At the hybrid DFT (HSE06) level, ordered In<sub>0.75</sub>Ga<sub>0.25</sub>Sb (P-4m2) (remark: without LO-TO splitting) shows a maximum zone-center phonon frequency (no LO-TO splitting) of 208 1/cm. According to PET-OMat-S (machine-learned potential), SrCaNI (P-6m2) has a compression modulus of 45 GPa. According to HISS, Ga<sub>2</sub>AlB<sub>2</sub>P<sub>5</sub> (R3m) has an average volume per atom of 16.5 Å3/atom. According to DFT (PBEsol), SrCuAgGeSSe3 (P1, triclinic) has a wavenumber of the lowest-lying optical phonon at the Brillouin zone centre (negative if imaginary) of 22.91 1/cm.